Relaxed structures from a DFT study of interstitial H near the interface of HfO2 on GaAs(110)

They can include metastable forms and reference structures, such as a clean host or a free molecule. Learned potentials proposed many of the starting structures, and made any amorphous part.

A periodic cell (As48Ga48H5Hf39O78, net moment 1 μB), relaxed in HSE06:
218
Lattice="11.3358 0 0 0 12.0234 0 -0.0142 0.5917 27.5038" pbc="T T T"
As 7.124 0.121 0.018
Ga 8.246 2.291 0.128
As 1.187 0.118 0.291
As 6.901 4.372 0.286
Ga 2.689 2.174 0.373
As 1.135 4.143 0.42
Ga 8.728 10.359 0.486
Ga 8.49 6.176 0.616
As 7.321 8.332 0.648
Ga 2.632 10.175 0.559
As 1.266 8.106 0.716
Ga 2.571 6.043 0.794
Ga 5.84 0.204 2.182
As 9.802 2.198 2.221
As 4.271 2.145 2.334
Ga 11.328 0.244 2.41
Ga 5.644 4.188 2.401
As 4.289 10.266 2.358
Ga 11.245 4.135 2.518
As 4.285 6.211 2.486
Ga 5.665 8.253 2.488
As 9.9 6.18 2.583
As 9.953 10.253 2.576
Ga 11.245 8.208 2.714
As 7.051 0.19 4.347
Ga 8.489 2.174 4.315
As 1.424 0.231 4.418
Ga 2.919 2.174 4.406
As 1.459 4.168 4.412
As 7.052 4.165 4.419
Ga 2.859 10.258 4.398
Ga 2.849 6.2 4.491
Ga 8.428 6.186 4.52
As 7.059 8.219 4.496
Ga 8.466 10.234 4.506
As 1.465 8.223 4.56
As 9.914 2.197 6.339
Ga 0.01 0.205 6.447
Ga 5.672 0.191 6.377
Ga 0.017 4.189 6.4
Ga 5.668 4.181 6.45
As 4.235 10.228 6.433
As 4.256 2.183 6.463
As 4.268 6.196 6.49
As 9.921 6.195 6.462
Ga 0.002 8.209 6.529
Ga 5.649 8.225 6.487
As 9.93 10.217 6.482
Ga 8.507 2.196 8.358
As 1.447 4.201 8.386
As 7.107 12.198 8.366
As 1.395 0.195 8.489
Ga 2.835 2.177 8.469
As 7.083 4.192 8.452
Ga 2.855 6.204 8.5
Ga 8.502 6.2 8.464
As 1.435 8.197 8.512
As 7.088 8.218 8.473
Ga 2.821 10.228 8.45
Ga 8.537 10.203 8.503
As 9.969 2.216 10.336
Ga 5.67 12.201 10.344
Ga 0.057 4.211 10.374
Ga 5.624 4.188 10.444
As 4.234 2.165 10.483
As 4.258 6.221 10.521
As 9.926 6.185 10.456
Ga 0.049 8.154 10.534
Ga 5.644 8.249 10.458
As 4.193 10.231 10.471
As 9.992 10.171 10.512
Ga 0.015 12.221 10.548
As 7.282 12.192 12.205
Ga 8.491 2.289 12.254
As 1.524 4.179 12.334
As 7.024 4.204 12.443
Ga 8.382 6.224 12.363
As 7.021 8.24 12.461
Ga 8.572 10.128 12.504
Ga 2.736 10.222 12.499
Ga 2.911 2.139 12.588
Ga 2.972 6.153 12.649
As 1.457 8.124 12.569
As 1.362 12.244 12.643
Ga 5.684 12.107 13.935
As 10.015 2.346 14.2
Ga -0.007 4.501 14.155
As 9.678 6.251 14.406
Ga 11.189 8.203 14.422
As 4.16 10.242 14.412
Ga 5.697 4.168 14.537
Ga 5.645 8.255 14.515
As 4.351 2.067 14.568
Ga 11.129 12.24 14.633
As 9.801 10.2 14.683
As 4.293 6.191 14.753
H 8.97 2.411 15.293
O 1.148 5.045 15.449
O 6.481 11.687 15.606
H 6.602 8.472 15.735
O 7.03 4.137 15.964
O 0.417 8.024 16.315
O 0.099 0.744 16.515
Hf 4.387 11.943 16.622
Hf 8.342 5.623 16.736
Hf 1.589 6.261 16.823
O 8.678 7.896 17.217
O 9.079 3.825 17.307
Hf 10.253 9.07 17.334
O 6.55 6.309 17.44
Hf 7.25 11.621 17.386
O 3.098 1.208 17.471
O 5.879 1.205 17.471
O 2.753 10.771 17.488
Hf 6.946 2.875 17.623
O 3.258 7.499 17.64
O 8.551 1.319 17.692
Hf 10.409 2.341 17.65
O 2.919 4.927 17.699
O 5.388 10.527 17.784
O 8.995 10.665 17.814
O 5.117 3.791 17.874
Hf 4.658 5.953 18.016
O 0.276 5.564 18.072
Hf 1.316 12.213 18.062
O 1.101 2.474 18.212
Hf 3.225 3.036 18.386
Hf 3.719 9.31 18.48
O 8.741 5.958 18.741
O 0.077 10.434 18.678
Hf 7.444 7.572 18.933
O 10.836 0.949 19.133
O 10.647 7.954 19.061
O 5.3 7.767 19.237
O 7.279 11.794 19.489
Hf 10.567 5.948 19.65
Hf 9.35 11.708 19.599
O 7.188 3.226 19.661
O 10.442 3.472 19.682
O 2.17 9.085 19.869
O 7.703 9.28 19.877
O 1.956 0.688 19.988
O 4.357 2.153 20.045
O 4.943 5.246 19.983
O 2.271 3.766 20.051
O 4.222 10.364 20.223
Hf 0.746 2.422 20.442
Hf 0.181 9.168 20.377
Hf 6.296 10.481 20.641
O 7.272 6.826 20.834
Hf 8.802 3.401 20.938
O 8.964 1.258 20.979
Hf 5.556 3.462 20.95
O 0.688 6.379 21.058
O 10.143 10.606 21.085
Hf 3.514 0.592 21.244
O 9.427 5.292 21.235
Hf 5.283 6.809 21.262
O 3.312 7.071 21.455
Hf 2.285 5.167 21.57
O 5.447 12.11 21.599
O 10.072 8.045 21.684
Hf 3.139 9.165 21.747
O 5.304 8.831 21.888
O 0.191 1.291 22.09
O 0.934 3.691 22.127
O 7.243 4.339 22.121
O 4.135 4.282 22.231
O 1.159 8.916 22.233
O 7.539 10.839 22.335
O 2.908 1.875 22.582
Hf 8.196 6.257 22.591
O 3.079 11.065 22.569
O 5.962 2.323 22.693
Hf 9.211 9.576 22.737
Hf 9.697 0.905 22.872
O 9.336 2.992 22.861
Hf 0.214 7.243 23.066
O 5.901 6.509 23.182
O 7.762 8.266 23.344
O 1.808 5.894 23.396
Hf 6.285 12.27 23.391
O 10.012 6.044 23.633
Hf 0.997 2.397 23.756
O 10.035 11.144 23.797
Hf 4.255 3.042 23.927
Hf 5.825 8.649 23.918
O 7.93 1.14 24.042
Hf 7.622 3.185 24.017
O 3.547 8.845 23.953
O 10.27 8.597 24.171
O 5.566 10.606 24.314
O 4.612 0.951 24.433
O 7.834 5.314 24.492
O 10.751 1.439 24.608
Hf 3.448 11.364 24.561
O 1.747 12.416 24.679
O 4.03 5.038 24.773
O 2.486 3.176 24.878
O 0.231 4.199 24.882
O 5.933 3.519 25.016
Hf 5.838 5.677 25.195
O 0.88 7.265 25.172
Hf 2.06 5.229 25.294
O 0.959 9.857 25.331
Hf 9.868 5.079 25.395
Hf 11.319 11.656 25.398
O 5.698 7.612 25.56
Hf 2.546 8.523 25.667
O 8.849 3.382 25.8
Hf 10.728 8.564 26.079
O 3.403 10.286 26.316
O 3.103 6.751 26.431
O 9.717 6.795 26.561
O 10.007 10.417 26.59
H 6.417 8.904 26.948
H 3.945 0.858 27.006
H 4.641 12.589 26.963

A periodic cell (As48Ga48H5Hf39O78, charge -1), relaxed in HSE06:
218
Lattice="11.3358 0 0 0 12.0234 0 -0.0142 0.5917 27.5038" pbc="T T T"
As 7.109 0.07 0.016
Ga 8.334 2.189 0.126
As 1.277 0.053 0.319
Ga 2.884 1.986 0.414
As 1.406 3.98 0.427
As 7.122 4.291 0.409
Ga 8.73 10.326 0.5
Ga 2.672 10.092 0.563
Ga 2.786 5.921 0.719
Ga 8.644 6.123 0.693
As 1.359 7.984 0.708
As 7.41 8.245 0.665
Ga 5.898 0.149 2.202
As 9.909 2.12 2.22
Ga 0.084 0.173 2.428
As 4.366 2.089 2.399
Ga 0.065 4.041 2.449
Ga 5.763 4.126 2.427
As 4.36 10.199 2.351
As 4.404 6.156 2.493
Ga 5.757 8.2 2.496
As 10.072 6.108 2.618
As 10.02 10.199 2.566
Ga 0.018 8.173 2.699
Ga 8.583 2.12 4.309
As 7.142 0.132 4.353
As 1.51 0.172 4.44
Ga 2.996 2.125 4.431
As 1.54 4.114 4.413
Ga 2.951 10.206 4.401
As 7.147 4.109 4.455
Ga 2.931 6.148 4.469
Ga 8.538 6.117 4.516
As 7.163 8.159 4.496
Ga 8.558 10.181 4.51
As 1.554 8.179 4.563
As 9.992 2.152 6.345
Ga 5.757 0.147 6.375
Ga 0.092 4.147 6.393
As 4.323 10.181 6.436
Ga 0.086 0.16 6.455
As 4.337 2.138 6.476
Ga 5.747 4.14 6.464
As 4.339 6.152 6.485
As 10 6.153 6.477
Ga 0.083 8.166 6.527
Ga 5.734 8.173 6.476
As 10.007 10.171 6.492
Ga 8.574 2.163 8.358
As 1.513 4.167 8.386
Ga 2.892 10.193 8.444
As 7.174 12.165 8.372
Ga 2.899 2.143 8.467
As 7.147 4.159 8.47
Ga 2.923 6.171 8.495
Ga 8.567 6.167 8.467
As 1.502 8.164 8.518
As 7.151 8.182 8.475
Ga 8.601 10.167 8.502
As 1.462 12.183 8.497
As 10.027 2.191 10.339
Ga 5.722 12.179 10.342
Ga 0.114 4.188 10.371
Ga 5.673 4.166 10.449
As 4.283 2.141 10.485
As 4.304 6.198 10.529
As 9.981 6.16 10.461
Ga 0.105 8.13 10.538
Ga 5.692 8.223 10.45
As 10.045 10.146 10.513
As 4.245 10.207 10.473
Ga 0.07 12.194 10.55
Ga 8.537 2.277 12.25
As 7.322 12.182 12.205
As 1.564 4.17 12.339
As 7.066 4.186 12.444
Ga 8.421 6.208 12.359
As 7.064 8.227 12.45
Ga 8.609 10.119 12.495
Ga 2.776 10.205 12.499
Ga 2.938 2.122 12.578
As 1.488 8.112 12.585
Ga 3.01 6.145 12.663
As 1.395 12.225 12.653
Ga 5.714 12.101 13.931
As 10.051 2.358 14.198
Ga 0.024 4.517 14.154
As 9.692 6.248 14.41
Ga 11.196 8.206 14.429
As 4.198 10.233 14.408
As 4.375 2.057 14.547
Ga 5.719 4.158 14.527
Ga 5.686 8.248 14.504
Ga 11.137 12.244 14.639
As 9.814 10.205 14.674
As 4.341 6.184 14.753
H 9.006 2.421 15.293
O 1.18 5.107 15.426
O 6.506 11.71 15.595
H 6.65 8.476 15.714
O 7.018 4.13 15.963
O 0.39 8.047 16.323
O 0.059 0.745 16.517
Hf 4.348 11.972 16.615
Hf 8.316 5.635 16.736
Hf 1.53 6.284 16.861
O 8.647 7.923 17.2
O 9.046 3.838 17.313
Hf 10.225 9.099 17.343
O 6.516 6.314 17.419
Hf 7.21 11.63 17.395
O 3.049 1.228 17.458
O 5.83 1.214 17.464
O 2.719 10.793 17.46
Hf 6.898 2.886 17.636
O 3.204 7.511 17.617
O 8.495 1.339 17.699
Hf 10.358 2.35 17.669
O 2.863 4.944 17.713
O 5.346 10.541 17.744
O 5.059 3.8 17.838
O 8.963 10.692 17.831
Hf 4.616 5.96 17.985
O 0.19 5.561 18.059
Hf 1.268 12.213 18.066
O 1.043 2.48 18.213
Hf 3.174 3.047 18.394
Hf 3.68 9.33 18.462
O 0.076 10.429 18.648
O 8.691 5.981 18.723
Hf 7.402 7.608 18.906
O 10.774 0.948 19.14
O 10.597 7.967 19.057
O 5.257 7.805 19.171
O 7.205 11.828 19.49
Hf 9.266 11.742 19.637
O 7.127 3.245 19.664
O 10.378 3.48 19.694
Hf 10.497 5.952 19.66
O 2.138 9.097 19.852
O 7.641 9.319 19.858
O 1.899 0.7 19.988
O 4.306 2.168 20.038
O 2.202 3.775 20.043
O 4.887 5.257 19.959
O 4.175 10.419 20.189
Hf 0.141 9.181 20.373
Hf 0.682 2.427 20.451
Hf 6.242 10.506 20.666
O 7.234 6.85 20.785
O 8.892 1.282 21.001
Hf 8.733 3.428 20.963
Hf 5.487 3.489 20.975
O 0.624 6.399 21.035
O 10.112 10.625 21.07
Hf 3.467 0.605 21.238
O 9.338 5.319 21.237
Hf 5.238 6.867 21.195
O 3.256 7.083 21.419
Hf 2.238 5.189 21.551
O 5.397 12.135 21.625
O 10.045 8.1 21.668
Hf 3.096 9.18 21.73
O 5.251 8.879 21.846
O 0.094 1.315 22.098
O 0.869 3.704 22.115
O 7.154 4.344 22.116
O 4.036 4.255 22.207
O 1.119 8.922 22.224
O 7.537 10.906 22.318
O 3.021 11.071 22.55
O 2.844 1.862 22.59
Hf 8.046 6.272 22.622
O 5.874 2.347 22.735
Hf 9.172 9.604 22.739
Hf 9.597 0.937 22.912
O 9.241 3.02 22.892
Hf 0.136 7.254 23.047
O 5.859 6.576 23.054
O 7.716 8.303 23.328
O 1.713 5.905 23.355
Hf 6.226 12.266 23.425
O 9.897 6.099 23.616
Hf 0.908 2.422 23.746
O 9.997 11.169 23.807
Hf 4.173 3.054 23.949
Hf 5.761 8.546 23.916
O 3.505 8.82 23.915
Hf 7.5 3.235 24.05
O 7.851 1.165 24.079
O 10.217 8.624 24.185
O 5.514 10.565 24.253
O 4.56 0.94 24.486
O 7.735 5.304 24.527
Hf 3.399 11.374 24.539
O 10.688 1.459 24.636
O 3.931 5.038 24.665
O 1.69 12.426 24.662
O 2.375 3.201 24.855
O 0.127 4.253 24.884
O 5.826 3.497 25.099
O 0.843 7.293 25.138
Hf 1.992 5.246 25.253
O 0.928 9.878 25.328
Hf 9.734 5.096 25.356
Hf 11.286 11.677 25.401
Hf 5.582 5.547 25.646
O 5.706 7.542 25.574
Hf 2.507 8.551 25.625
O 8.794 3.349 25.791
Hf 10.725 8.568 26.078
O 3.084 6.786 26.324
O 3.407 10.302 26.286
O 9.769 6.769 26.576
O 10.017 10.425 26.613
H 3.901 2.433 26.758
H 6.528 8.73 26.951
H 4.6 5.102 27.177

A periodic cell (As96Ga96H9Hf78O156, charge +1), relaxed in HSE06:
435
Lattice="11.3358 12.0234 0 -11.3358 12.0234 0 -0.0142 0.5917 27.5038" pbc="T T T"
Ga -3.107 14.291 0.111
Ga 8.2 14.294 0.093
As -10.116 12.071 0.337
As 1.247 12.128 0.299
As -4.435 16.389 0.275
As 6.893 16.392 0.283
Ga 2.831 14.068 0.434
As 1.321 16.059 0.432
As 1.248 4.108 0.454
Ga -2.63 10.353 0.472
Ga 8.69 10.371 0.464
Ga -2.833 6.15 0.619
As -4.001 8.307 0.644
As 7.332 8.312 0.642
Ga -8.649 10.117 0.589
Ga 2.662 10.157 0.57
Ga -2.83 18.185 0.625
As 1.282 8.086 0.721
As 1.287 20.096 0.722
Ga 2.633 6.056 0.814
Ga 2.629 18.041 0.795
Ga -8.861 14.09 0.87
As -1.544 2.176 2.204
Ga -5.465 12.164 2.185
Ga 5.846 12.213 2.2
As -1.519 14.198 2.191
As -7.019 10.229 2.388
As 4.307 10.248 2.373
Ga 0.021 12.25 2.401
As -7.004 14.142 2.433
As 4.294 14.141 2.417
Ga -5.661 16.239 2.404
Ga 5.658 16.192 2.413
Ga -0.034 0.216 2.458
Ga -0.091 4.106 2.528
As 4.314 6.223 2.516
Ga -5.627 8.222 2.506
Ga 5.704 8.255 2.504
Ga -0.025 16.108 2.46
As 4.317 18.227 2.503
As -1.411 6.162 2.573
As -1.379 10.252 2.555
As -1.388 18.157 2.562
As -1.399 22.253 2.554
Ga -0.082 8.207 2.711
Ga -0.084 20.215 2.708
As -4.262 12.202 4.348
Ga -2.816 14.183 4.3
Ga 8.501 14.181 4.322
As 1.457 4.164 4.426
Ga -8.47 10.234 4.417
Ga 2.869 10.248 4.407
As -9.91 12.233 4.443
As 1.428 12.24 4.428
As 7.07 12.194 4.355
Ga 2.918 14.185 4.448
As -4.263 16.169 4.419
As 1.462 16.178 4.41
As 7.069 16.174 4.426
Ga -2.879 6.159 4.525
Ga 2.852 6.198 4.505
As -4.238 8.202 4.507
As 7.099 8.195 4.501
Ga -2.842 10.223 4.507
Ga 8.486 10.221 4.519
Ga -8.437 14.189 4.477
Ga -2.866 18.179 4.507
Ga 2.858 18.207 4.491
As 1.467 8.218 4.563
As 1.467 20.231 4.559
As -1.415 2.184 6.348
As -1.412 14.208 6.337
Ga 0.018 4.177 6.42
As -7.087 10.211 6.439
As 4.25 10.212 6.435
Ga -5.649 12.194 6.376
Ga 5.684 12.199 6.382
Ga 0.027 16.199 6.4
Ga 0.01 0.191 6.475
As -1.403 6.184 6.473
As 4.276 6.187 6.496
Ga -5.669 8.205 6.488
Ga 0.011 8.198 6.538
Ga 5.669 8.209 6.486
As -1.396 10.206 6.489
Ga 0.018 12.215 6.455
As -7.06 14.194 6.483
As 4.269 14.193 6.48
Ga -5.655 16.199 6.451
Ga 5.678 16.193 6.456
As -1.403 18.203 6.466
As 4.275 18.208 6.491
Ga 0.012 20.216 6.536
As -1.394 22.224 6.493
As 1.457 4.192 8.394
As -4.223 12.189 8.366
As 7.112 12.188 8.371
Ga -2.822 14.209 8.356
Ga 8.509 14.209 8.367
As 1.456 16.214 8.385
Ga -2.831 6.19 8.471
Ga 2.864 6.196 8.51
As -4.243 8.208 8.479
As 1.443 8.189 8.517
As 7.094 8.208 8.477
Ga -8.506 10.214 8.458
Ga -2.794 10.191 8.507
Ga 2.832 10.217 8.453
Ga 8.541 10.192 8.51
As -9.931 12.207 8.501
As 1.404 12.208 8.492
Ga -8.498 14.19 8.483
Ga 2.841 14.19 8.479
As -4.247 16.206 8.453
As 7.086 16.207 8.458
Ga -2.829 18.214 8.465
Ga 2.864 18.215 8.505
As 1.444 20.209 8.516
As -1.361 2.21 10.34
Ga -5.663 12.193 10.345
Ga 5.673 12.194 10.348
As -1.361 14.233 10.333
Ga 0.06 4.205 10.379
Ga -5.71 16.205 10.446
Ga 0.062 16.228 10.371
Ga 5.625 16.203 10.449
As -1.407 6.179 10.459
As 4.261 6.215 10.531
Ga 0.051 8.148 10.538
Ga -5.69 8.239 10.463
Ga 5.646 8.241 10.462
As -7.138 10.223 10.476
As -1.341 10.166 10.513
As 4.197 10.224 10.475
Ga 0.019 12.212 10.548
As -7.097 14.182 10.488
As 4.237 14.182 10.489
As -1.406 18.202 10.455
As 4.26 18.237 10.528
Ga 0.051 20.17 10.536
As -1.341 22.188 10.515
Ga 0.017 24.236 10.556
As -4.053 12.189 12.202
As 7.283 12.189 12.206
Ga -2.842 14.307 12.25
As 1.526 4.175 12.337
Ga 8.492 14.309 12.257
As 1.525 16.197 12.333
Ga -2.955 6.218 12.364
As -4.309 16.222 12.44
As 7.024 16.223 12.445
Ga -2.953 18.242 12.36
As -4.312 8.235 12.463
As 7.024 8.236 12.462
Ga -2.766 10.124 12.502
Ga 8.57 10.125 12.504
Ga -8.601 10.213 12.501
Ga 2.735 10.214 12.501
As 1.454 8.119 12.573
As -9.973 12.236 12.648
As 1.362 12.236 12.644
Ga -8.429 14.157 12.589
Ga 2.906 14.156 12.589
As 1.454 20.141 12.571
Ga 2.97 6.149 12.66
Ga 2.97 18.17 12.656
Ga -5.655 12.104 13.93
Ga 5.681 12.105 13.932
As -1.32 2.346 14.204
Ga -0.009 4.502 14.156
As -1.321 14.368 14.199
Ga -0.009 16.525 14.152
As -1.663 6.247 14.408
Ga -0.156 8.203 14.421
As -7.176 10.239 14.411
As 4.16 10.239 14.412
As -1.662 18.271 14.404
Ga -0.155 20.225 14.42
Ga -5.691 8.252 14.516
Ga 5.647 8.254 14.515
Ga -5.642 16.187 14.53
Ga 5.691 16.187 14.535
Ga -0.212 12.237 14.629
Ga 11.124 12.238 14.632
As -6.986 14.088 14.563
As 4.348 14.087 14.565
As -1.541 10.201 14.681
As -1.54 22.224 14.682
As 4.299 6.189 14.758
As 4.294 18.212 14.757
H -2.368 14.427 15.29
H 8.971 14.428 15.298
O 1.151 5.057 15.441
O 1.149 17.076 15.441
O -4.86 11.692 15.601
O 6.476 11.692 15.604
H -4.736 8.472 15.736
H 6.602 8.476 15.735
O -4.318 16.158 15.962
O 7.017 16.157 15.967
O 0.403 8.029 16.315
O 0.405 20.051 16.314
O 0.083 0.744 16.516
O 0.083 12.767 16.512
Hf -6.965 11.951 16.614
Hf 4.371 11.951 16.616
Hf -3.01 5.621 16.734
Hf -3.007 17.645 16.731
Hf 1.571 6.269 16.823
Hf 1.573 18.29 16.821
O -2.675 7.9 17.213
O -2.673 19.924 17.21
O -2.277 3.825 17.314
Hf -1.1 9.075 17.328
O -2.275 15.848 17.306
Hf -1.098 21.098 17.327
O -4.802 6.309 17.439
Hf -4.106 11.62 17.384
Hf 7.23 11.62 17.387
O -4.799 18.334 17.435
O -8.6 10.779 17.482
O 2.737 10.778 17.482
O -8.254 13.238 17.467
O -5.474 13.229 17.468
O 3.083 13.237 17.469
O 5.862 13.229 17.472
Hf -0.944 2.343 17.646
O 3.241 7.506 17.633
Hf -0.945 14.365 17.641
Hf -4.407 14.899 17.62
Hf 6.926 14.9 17.628
O 3.243 19.528 17.633
O 2.898 4.933 17.704
O -2.8 13.342 17.696
O 8.538 13.342 17.703
O 2.898 16.956 17.705
O -5.966 10.529 17.773
O 5.371 10.531 17.778
O -2.361 10.664 17.814
O 8.974 10.663 17.815
O -6.237 15.817 17.869
O 5.097 15.819 17.87
Hf 4.64 5.958 18.003
Hf 4.639 17.979 18.012
O 0.251 5.564 18.062
Hf -10.034 12.22 18.06
Hf 1.301 12.219 18.058
O 0.253 17.588 18.06
O 1.084 2.481 18.209
O 1.083 14.502 18.208
Hf -8.128 15.064 18.382
Hf 3.209 15.063 18.385
Hf -7.633 9.317 18.47
Hf 3.703 9.317 18.473
O -2.613 5.963 18.738
O 0.057 10.443 18.675
O -2.61 17.986 18.735
O 0.057 22.467 18.675
Hf -3.909 7.577 18.924
Hf -3.907 19.601 18.921
O -0.512 0.959 19.135
O -0.704 7.96 19.059
O -0.517 12.98 19.13
O -0.706 19.982 19.057
O -6.056 7.765 19.234
O 5.281 7.766 19.229
O -4.076 11.799 19.489
O 7.263 11.801 19.493
Hf -0.787 5.951 19.642
Hf -2.004 11.716 19.591
Hf 9.335 11.716 19.588
Hf -0.784 17.972 19.642
O -0.909 3.482 19.684
O -4.169 15.253 19.659
O 7.157 15.254 19.666
O -0.914 15.502 19.676
O 2.153 9.094 19.864
O -3.658 9.281 19.88
O 7.674 9.281 19.88
O 2.152 21.116 19.862
O 2.25 3.767 20.05
O -9.397 12.722 19.989
O 1.937 12.717 19.987
O -6.996 14.181 20.047
O 4.339 14.18 20.05
O -6.423 17.27 19.982
O 4.906 17.267 19.991
O 2.251 15.79 20.051
O -7.128 10.372 20.213
O 4.208 10.372 20.217
Hf 0.725 2.428 20.442
Hf 0.162 9.18 20.37
Hf 0.723 14.448 20.432
Hf 0.161 21.2 20.369
Hf -5.056 10.488 20.642
Hf 6.28 10.493 20.644
O -4.086 6.827 20.826
O -4.084 18.848 20.821
Hf -2.557 3.408 20.927
Hf -2.552 15.426 20.93
Hf -5.799 15.495 20.948
O -2.394 13.287 20.976
O 8.951 13.292 20.976
Hf 5.525 15.49 20.969
O 0.668 6.379 21.055
O -1.215 10.615 21.083
O 0.669 18.407 21.053
O -1.215 22.636 21.079
O -1.934 5.299 21.226
Hf 5.263 6.822 21.243
Hf -7.838 12.625 21.241
Hf 3.494 12.623 21.244
O -1.93 17.318 21.229
Hf 5.261 18.843 21.25
O 3.292 7.077 21.449
O 3.29 19.101 21.458
Hf 2.272 5.172 21.556
O -5.912 12.111 21.611
O 5.426 12.115 21.615
Hf 2.27 17.192 21.567
O -1.279 8.055 21.682
Hf -8.217 9.172 21.734
Hf 3.12 9.173 21.739
O -1.285 20.078 21.681
O -6.054 8.839 21.884
O 5.285 8.839 21.882
O 0.18 1.3 22.099
O 0.933 3.692 22.139
O 0.165 13.317 22.084
O 0.907 15.719 22.119
O -4.116 16.358 22.115
O 7.218 16.362 22.117
O 1.14 8.925 22.228
O -7.225 16.302 22.235
O 1.138 20.95 22.227
O -3.811 10.849 22.342
O 7.524 10.849 22.344
O 4.105 16.296 22.252
Hf -3.161 6.263 22.578
O -8.288 11.071 22.552
O 3.061 11.066 22.565
O -8.436 13.896 22.602
O 2.895 13.888 22.599
Hf -3.161 18.287 22.574
Hf -2.139 9.583 22.736
O -5.405 14.345 22.705
O 5.934 14.346 22.717
Hf -2.143 21.607 22.732
O -2.018 3.005 22.856
Hf -1.663 12.927 22.866
Hf 9.68 12.948 22.864
O -2.019 15.017 22.859
Hf 0.201 7.252 23.054
Hf 0.197 19.277 23.055
O -5.461 6.516 23.176
O -5.458 18.538 23.17
O -3.589 8.27 23.337
O -3.592 20.294 23.334
O 1.792 5.902 23.382
Hf -5.075 12.272 23.401
Hf 6.264 12.275 23.404
O 1.778 17.928 23.385
O -1.341 6.053 23.614
O -1.352 18.092 23.622
Hf 0.96 14.431 23.741
Hf 0.991 2.401 23.767
O -1.306 11.145 23.797
O -1.3 23.18 23.786
Hf -5.523 8.653 23.908
Hf 5.807 8.657 23.907
Hf -7.103 15.068 23.926
O 3.529 8.845 23.951
O -7.811 8.875 23.956
O -3.425 13.164 24.043
O 7.918 13.168 24.04
Hf 4.225 15.061 23.968
Hf -3.74 15.205 24.005
Hf 7.591 15.21 24.001
O -1.082 8.598 24.177
O -1.084 20.637 24.179
O -5.791 10.606 24.308
O 5.543 10.607 24.307
O -3.521 5.322 24.477
Hf -7.911 11.351 24.542
O -6.749 12.967 24.475
O 4.597 12.975 24.488
O -3.526 17.341 24.474
O -0.598 1.454 24.615
Hf 3.427 11.374 24.555
O -0.611 13.466 24.611
O -9.606 12.422 24.684
O 1.723 12.423 24.671
O 4.01 5.044 24.77
O 2.425 15.241 24.84
O 4.006 17.065 24.789
O 2.472 3.181 24.917
O 0.213 4.224 24.907
O 0.184 16.254 24.895
O -5.423 15.555 25.012
O 5.922 15.565 25.017
O 0.881 7.271 25.169
Hf -5.514 17.712 25.171
Hf 5.815 17.709 25.186
O 0.877 19.309 25.169
Hf 2.044 5.253 25.271
O 0.955 9.859 25.34
Hf 2.03 17.272 25.284
O 0.955 21.894 25.34
Hf -1.511 5.082 25.363
Hf -0.028 11.665 25.394
Hf -1.518 17.113 25.372
Hf -0.042 23.68 25.371
O -5.651 7.625 25.555
O 5.679 7.62 25.553
Hf 2.546 8.538 25.671
Hf 2.544 20.56 25.674
O -2.516 3.377 25.786
O -2.524 15.402 25.791
Hf -0.606 8.565 26.077
Hf -0.607 20.593 26.078
O -7.926 10.316 26.322
O 3.412 10.309 26.314
O 3.091 6.754 26.434
O 3.104 18.792 26.42
O -1.593 6.765 26.566
O -1.327 10.421 26.595
H -7.379 14.085 26.609
O -1.602 18.805 26.566
O -1.325 22.46 26.594
H 3.886 14.635 26.79
H -6.811 14.44 26.948
H -4.919 8.849 26.955
H 6.415 8.848 26.953
As -4.281 12.72 27.495
As 7.031 12.727 27.501
